{"compound": "CoAgCu2", "space_group": "No. 12", "system": "+2% biaxial strain in the (001) plane", "method": "MACE-MPA-0 (machine-learned potential)", "volume [Å³ per atom]": 13.6}
{"compound": "TiNbN2", "space_group": "P4/mmm", "method": "PBEsol", "density of states within about 0.2 eV of the Fermi level [states/eV per atom]": 0.453, "mean Fermi velocity [10⁵ m/s]": 8.021}
{"compound": "ordered W0.75Mo0.25O3", "space_group": "No. 25", "method": "LDA", "remark": "doubtful: it includes the strain energy of another functional's geometry", "formation energy [eV per atom]": -2.53}
{"compound": "Mg2GeO2Se2", "space_group": "Cm", "system": "-4.5% uniaxial strain along [010]", "method": "vdW-DF-C09", "theoretical smallest direct gap [eV]": 0.447}
{"compound": "Ni5Al3", "space_group": "No. 65", "system": "-2% biaxial strain in the (001) plane", "method": "PBE", "remark": "doubtful: the k-mesh, or the interpolation on it, may be too coarse", "density of states within about 0.2 eV of the Fermi level [states/eV per atom]": 0.484}
{"compound": "SnMgO2", "space_group": "P4mm", "method": "rVV10", "theoretical smallest direct gap [eV]": 1.977}
{"compound": "Na2NiGeO4", "space_group": "Pc", "method": "PBE+U", "net magnetic moment [μB per atom]": 0.25}
{"compound": "Sr2TiZrO6", "space_group": "No. 225", "method": "PBEsol", "volume [Å³ per atom]": 12.9}
{"compound": "51R-SiC", "space_group": "R3m", "system": "+1% biaxial strain in the (0001) plane", "method": "EDIP (force field)", "energy relative to the unstrained cell [meV/atom]": 3.245, "mean in-plane stress, positive in tension [GPa]": 4.938}
{"compound": "GeZrO4", "space_group": "No. 115", "method": "PBEsol", "remark": "doubtful", "hole mass (harmonic mean over directions) [m_e]": 1.540}
{"compound": "Cd6Se3TeS2", "space_group": "P2", "method": "PBE", "remark": "doubtful: it includes the strain energy of another functional's geometry", "formation energy [eV per atom]": -0.47}
{"compound": "ordered Hf0.25Zr0.75O2", "space_group": "No. 21", "system": "-1.5% biaxial strain in the (100) plane", "method": "LDA", "remark": "doubtful", "hole mass (harmonic mean over directions) [m_e]": 1.072}
{"compound": "MgSnGe2Sb4", "space_group": "No. 8", "method": "r²SCAN", "density [g/cm³]": 6.040, "mean distance to the nearest neighbour [Å]": 2.838, "lattice constant a [Å]": 11.40, "lattice constant b [Å]": 6.354, "lattice constant c [Å]": 8.091, "β of the conventional cell [°]": 133.3}
{"compound": "Na2CaOF2", "space_group": "P4/mmm", "system": "+0.5% biaxial strain in the (001) plane", "method": "PBEsol", "lowest optical phonon at the zone centre (negative if imaginary) [cm⁻¹]": 107.0, "mean electronic relative permittivity": 2.303, "long-wavelength refractive index (mean over directions)": 1.518, "birefringence (extraordinary less ordinary index)": 0.054}
{"compound": "rammelsbergite (nickel diarsenide)", "system": "+1.6% biaxial strain in the (001) plane", "method": "r²SCAN", "density of states within about 0.2 eV of the Fermi level [states/eV per atom]": 0.379, "energy relative to the unstrained cell [meV/atom]": 5.117, "mean in-plane stress, positive in tension [GPa]": 3.108}
{"compound": "ordered WSe1.5Te0.5", "system": "nanosheet, -1% biaxial strain in its plane", "method": "PBE", "remark": "doubtful", "electron affinity [eV]": 3.68}